DFT results

Ni2B in I4/mcm (at 8 GPa) was studied in DFT (r2SCAN), where its frequency of the lowest Γ-point optical mode (negative values denote imaginary frequencies) equals 172.1 1/cm.